Calculations on USiSe (space group I4/mmm) with r²SCAN yield a Drude plasma energy ħΩ_p of 3.21 eV, a Fermi-surface rms average of v<sub>F</sub> of 3.64 ×10⁵ m/s, a ρλ of 27.8 ×10⁻¹⁶ Ω m², a minimum unscreened plasma frequency of 0.89 eV, a maximum plasma frequency of 3.88 eV and a ρ × λ (best axis) of 19.5 ×10⁻¹⁶ Ω m². Calculations on Sr<sub>2</sub>CuS<sub>3</sub> (space group Immm) with r²SCAN yield a Drude plasma energy ħΩ_p of 2.44 eV, a Fermi-surface rms average of v<sub>F</sub> of 6.97 ×10⁵ m/s, a ρλ of 57.5 ×10⁻¹⁶ Ω m², a minimum unscreened plasma frequency of 0.32 eV, a maximum plasma frequency of 4.13 eV and a ρ × λ (best axis) of 20.1 ×10⁻¹⁶ Ω m². Calculations on KCu<sub>4</sub>S<sub>3</sub> (space group P4/mmm) with r²SCAN yield a Drude plasma energy ħΩ_p of 2.19 eV, a Fermi-surface rms average of v<sub>F</sub> of 2.77 ×10⁵ m/s, a ρλ of 29.5 ×10⁻¹⁶ Ω m², a minimum unscreened plasma frequency of 1.15 eV, a maximum plasma frequency of 2.56 eV and a ρ × λ (best axis) of 21.7 ×10⁻¹⁶ Ω m². Calculations on Sc<sub>2</sub>ZrSi<sub>2</sub> (space group P4/mbm) with r²SCAN yield a Drude plasma energy ħΩ_p of 2.79 eV, a Fermi-surface rms average of v<sub>F</sub> of 2.84 ×10⁵ m/s, a ρλ of 19.1 ×10⁻¹⁶ Ω m², a minimum unscreened plasma frequency of 2.69 eV, a maximum plasma frequency of 2.97 eV and a ρ × λ (best axis) of 16.5 ×10⁻¹⁶ Ω m². With r²SCAN, we obtain for Cr4InAlC2 (space group P-6m2) a Drude plasma energy ħΩ_p of 2.25 eV, a Fermi-surface rms average of v<sub>F</sub> of 2.37 ×10⁵ m/s, a ρλ of 26.7 ×10⁻¹⁶ Ω m², a minimum unscreened plasma frequency of 0.98 eV, a maximum plasma frequency of 2.67 eV and a ρ × λ (best axis) of 19.4 ×10⁻¹⁶ Ω m². With r²SCAN, we obtain for Ti<sub>2</sub>PdC (space group Cmcm) a Drude plasma energy ħΩ_p of 2.90 eV, a Fermi-surface rms average of v<sub>F</sub> of 2.48 ×10⁵ m/s, a ρλ of 16.3 ×10⁻¹⁶ Ω m², a minimum unscreened plasma frequency of 2.33 eV, a maximum plasma frequency of 3.71 eV and a ρ × λ (best axis) of 10.7 ×10⁻¹⁶ Ω m². With r²SCAN, we obtain for AgInGa (space group Pmmm) a Drude plasma energy ħΩ_p of 6.55 eV, a Fermi-surface rms average of v<sub>F</sub> of 10.5 ×10⁵ m/s, a ρλ of 12.6 ×10⁻¹⁶ Ω m², a minimum unscreened plasma frequency of 6.25 eV, a maximum plasma frequency of 6.81 eV and a ρ × λ (best axis) of 11.7 ×10⁻¹⁶ Ω m². With r²SCAN, we obtain for Pd<sub>2</sub>Pt<sub>3</sub>Cu<sub>4</sub> (space group C2/m) a Drude plasma energy ħΩ_p of 4.05 eV, a Fermi-surface rms average of v<sub>F</sub> of 3.49 ×10⁵ m/s, a ρλ of 12.8 ×10⁻¹⁶ Ω m², a minimum unscreened plasma frequency of 3.52 eV, a maximum plasma frequency of 4.54 eV and a ρ × λ (best axis) of 11.4 ×10⁻¹⁶ Ω m². With r²SCAN, we obtain for La<sub>3</sub>Pd<sub>5</sub>Si (space group Imma) a Drude plasma energy ħΩ_p of 2.28 eV, a Fermi-surface rms average of v<sub>F</sub> of 3.01 ×10⁵ m/s, a ρλ of 31.3 ×10⁻¹⁶ Ω m², a minimum unscreened plasma frequency of 2.04 eV, a maximum plasma frequency of 2.56 eV and a ρ × λ (best axis) of 26.5 ×10⁻¹⁶ Ω m². With r²SCAN, we obtain for HfZr<sub>2</sub>Mn<sub>9</sub> (space group P3m1) a Drude plasma energy ħΩ_p of 0.93 eV, a Fermi-surface rms average of v<sub>F</sub> of 0.88 ×10⁵ m/s, a ρλ of 55.4 ×10⁻¹⁶ Ω m², a minimum unscreened plasma frequency of 0.88 eV, a maximum plasma frequency of 1.01 eV and a ρ × λ (best axis) of 48.6 ×10⁻¹⁶ Ω m². With r²SCAN, we obtain for Hf<sub>2</sub>BSb (space group P6<sub>3</sub>/mmc) a Drude plasma energy ħΩ_p of 4.72 eV, a Fermi-surface rms average of v<sub>F</sub> of 6.00 ×10⁵ m/s, a ρλ of 14.0 ×10⁻¹⁶ Ω m², a minimum unscreened plasma frequency of 4.69 eV, a maximum plasma frequency of 4.78 eV and a ρ × λ (best axis) of 11.8 ×10⁻¹⁶ Ω m². With r²SCAN, we obtain for Ca<sub>2</sub>Au<sub>3</sub>Bi (space group P6/mmm) a Drude plasma energy ħΩ_p of 4.53 eV, a Fermi-surface rms average of v<sub>F</sub> of 6.82 ×10⁵ m/s, a ρλ of 19.5 ×10⁻¹⁶ Ω m², a minimum unscreened plasma frequency of 3.94 eV, a maximum plasma frequency of 5.54 eV and a ρ × λ (best axis) of 15.2 ×10⁻¹⁶ Ω m². With r²SCAN, we obtain for Zr<sub>2</sub>Se (space group P6<sub>3</sub>/mmc) a Drude plasma energy ħΩ_p of 1.85 eV, a Fermi-surface rms average of v<sub>F</sub> of 2.43 ×10⁵ m/s, a ρλ of 37.8 ×10⁻¹⁶ Ω m², a minimum unscreened plasma frequency of 1.53 eV, a maximum plasma frequency of 1.99 eV and a ρ × λ (best axis) of 34.4 ×10⁻¹⁶ Ω m². Calculations on La4GeSiN (space group Cmcm) with r²SCAN yield a Drude plasma energy ħΩ_p of 2.21 eV, a Fermi-surface rms average of v<sub>F</sub> of 3.43 ×10⁵ m/s, a ρλ of 36.9 ×10⁻¹⁶ Ω m², a minimum unscreened plasma frequency of 1.79 eV, a maximum plasma frequency of 2.49 eV and a ρ × λ (best axis) of 29.3 ×10⁻¹⁶ Ω m². With r²SCAN, we obtain for SrRh<sub>2</sub>Ga (space group R-3m) a Drude plasma energy ħΩ_p of 3.05 eV, a Fermi-surface rms average of v<sub>F</sub> of 3.60 ×10⁵ m/s, a ρλ of 20.7 ×10⁻¹⁶ Ω m², a minimum unscreened plasma frequency of 3.02 eV, a maximum plasma frequency of 3.12 eV and a ρ × λ (best axis) of 19.3 ×10⁻¹⁶ Ω m². Calculations on Mg6PdSn2 (space group P-62m) with r²SCAN yield a Drude plasma energy ħΩ_p of 5.01 eV, a Fermi-surface rms average of v<sub>F</sub> of 7.80 ×10⁵ m/s, a ρλ of 16.6 ×10⁻¹⁶ Ω m², a minimum unscreened plasma frequency of 3.70 eV, a maximum plasma frequency of 6.93 eV and a ρ × λ (best axis) of 9.76 ×10⁻¹⁶ Ω m².